Computed values

compound; symmetry; functional; remark; total energy with respect to the P-6m2 configuration with 25% unlike-atom pairs [meV/atom]
ordered Ta₀.₅Nb₀.₅N; Imm2, #44; rev-vdW-DF2; doubtful: it includes the strain energy of another functional's geometry; 2.153
HfWN₂; Ama2, #40; rSCAN; doubtful: it includes the strain energy of another functional's geometry; -103.4